DFT results

When a free-standing (112) film of 8 cation layers cut from tetragonal (P42/nmc) Hf0.5Zr0.5O2 (indexed on a 3.6 × 3.6 × 5.2 Å cell, Hf and Zr in alternate planes, with 4 H2O taken up on each face per 37 Å² cell) is calculated with LDA on r²SCAN+rVV10 geometries (remark: not checked against measurements), the parent-crystal ΔE vs. bulk monoclinic (P21/c) is 84.7 meV per cation.
We ran r²SCAN on r²SCAN+rVV10 geometries on an unsupported (101) nanosheet comprising 6 cationic layers of t-HfO2 (P42/nmc) (indices based on a 3.6 × 3.6 × 5.2 Å unit cell, 1×2 in-plane supercell, no adsorbates) (remark: not checked against measurements) and found that its parent-crystal ΔE vs. bulk monoclinic (P21/c) is 147.5 meV per cation.